bare C54-TiSi2(001), surface Ti atom (bonded to 8 Si, and to F of the adsorbate; level with the adsorbate-free surface's top heavy atom) beside intact adsorbed hexafluoroacetylacetone (enol), coverage 0.64 per nm² | PBEsol ΔSCF on r2SCAN+rVV10 geometries (remark: its lab check passed, but had no case like this; the thin slab distorts; the surface is metastable, as it has a lower form; its calibration, in a metal, may not carry over) | binding energy Eb of the titanium 2p3/2 level with respect to the Fermi energy after calibration to one experimental line 453.86 eV
(111) surface of TiN with a full oxygen overlayer where the next nitrogen layer would lie and hydrogen on every third oxygen atom, surface Ti atom (bonded to 3 O, and to 3 F and Mo of the adsorbate; 1.0 Å above the adsorbate-free surface's top heavy atom) beside intact adsorbed MoF6, coverage 1.08 per nm² | r2SCAN ΔSCF on r2SCAN+rVV10 geometries (remark: its lab check passed, but had no case like this; an idealized termination; may be in another magnetic state; its calibration, in a metal, may not carry over; a bond of the surface opens) | binding energy Eb of the titanium 2p3/2 level with respect to the Fermi energy after calibration to one experimental line 454.67 eV
monoclinic HfO2(010) between TiN(001) electrodes with 3.7 more O per nm², Ti atom (bonded to 6 N at 1.87 to 2.42 Å and 1 O at 2.10 Å; bonded to the added N; 0.3 Å outside the electrode's outer plane) at interstitial N (1.7 Å into the monoclinic HfO2(010) from the electrode's outer plane) in a stack | LAK ΔSCF on r2SCAN geometries (remark: atoms' shifts narrowly missed their lab check; one small model of the interface; includes a wider rearrangement of the stack) | binding energy of the titanium 2p3/2 core level from the Fermi energy, calibrated using one experimental line 455.78 eV | Ti 2p binding energy shift with respect to the average peak position within the electrode without the defect 0.94 eV